PET-OMat-S (machine-learned potential) gives BaSrTl2I6 in No. 146 a formation energy of -1.44 eV/atom.
HSE06 gives Y4ScSiTe5 in No. 12 (remark: doubtful: it includes the strain energy of another functional's geometry) a formation energy of -1.49 eV/atom.
rVV10 predicts that ZrRuRhGa in No. 216 (remark: doubtful: it includes the strain energy of another functional's geometry) has a formation energy of -0.71 eV/atom.
r2SCAN predicts that GaAlNAs in No. 31 (remark: doubtful: it includes the strain energy of another functional's geometry) has a formation energy of -0.67 eV/atom.
mBEEF predicts that Ge4S2SeTe in No. 11 (remark: doubtful: it includes the strain energy of another functional's geometry) has a formation energy of -0.04 eV/atom.
OFR2 gives Y3TaO7 in No. 20 a formation energy of -3.54 eV/atom.
r2SCAN+rVV10+SOC predicts that BaMgCu2 in No. 194 (remark: doubtful: it includes the strain energy of another functional's geometry) has a formation energy of -0.01 eV/atom.
r2SCAN gives Sr3PbCu2O4F4 in No. 38 a formation energy of -2.57 eV/atom.
SCAN predicts that Pd2Cd3In3 in No. 38 (remark: doubtful: it includes the strain energy of another functional's geometry) has a formation energy of -0.29 eV/atom.
r2SCAN gives BiSF in No. 186 a formation energy of -1.35 eV/atom.
r2SCAN predicts that Ga2AlP3 in No. 5 has a formation energy of -0.59 eV/atom.
PBEsol gives RhNbO4 in No. 13 a formation energy of -1.88 eV/atom.